DFT results

Task: estimate the DFT (PBE) result for K2TaNbO6 (space group Fm-3m) (-2.4% biaxial strain in the (001) plane, other dimensions held).
Answer: average nearest-neighbour interatomic distance 2.133 angstrom, min. K–1NN distance 2.777 angstrom and maximum distance from K to its first-shell neighbors 2.811 angstrom

Q: What does PET-OMat-S (machine-learned potential) give for IrRhCo2 (space group Cm) (+1% uniaxial strain along [010])?
A: The E_strained − E_unstrained is 1.131 meV per atom and the uniaxial stress (tension positive) is 2.895 GPa.

Task: estimate the PBE0 result for Li₂Cu₂NCl (space group Immm).
Answer: calculated direct band gap 3.445 eV

Q: What does PET-OMAD-S (machine-learned potential) give for Sb₄N₅ (space group I4/m) (remark: without LO-TO splitting)?
A: The highest Γ-point phonon frequency is 448 1/cm.

Task: estimate the DFT (PBEsol) result for PdSb (space group F-43m) (remark: doubtful).
Answer: average Fermi velocity 8.218 10⁵ m/s

Q: What does DFT (PBEsol) give for Sr2TiMnO6 (space group P4/mmm) (+2.4% uniaxial strain along [110], other dimensions held) (remark: not the ground state; doubtful)?
A: The DOS within ~0.2 eV of EF is 0.122 states/eV per atom and the spin polarization ratio near the Fermi energy is 93.54 %.

Q: What does PET-OMAD-S (machine-learned potential) give for MoSTe (space group R3m)?
A: The atomic volume is 20.4 Å3/atom.

Task: estimate the PBE+D3(BJ) result for Mo₃ReS₅Se₃ (space group P3m1) (uniaxial [1-100] strain of +2%).
Answer: DOS within ~0.4 eV of EF 0.241 states/eV per atom, spin polarization ratio near the Fermi energy 17.62 %, largest atomic spin magnetic moment 0.338 Bohr magnetons, E_strained − E_unstrained 3.136 meV per atom and uniaxial stress (tension positive) 2.733 GPa